Calculated properties

Compound & Space group & System & Theory & Remark & Hole effective mass (harmonic mean over directions) [mₑ] \\
\hline
CsLiZrF6 & P312 & +3% biaxial strain in the (0001) plane & SG4 & doubtful & 3.207 \\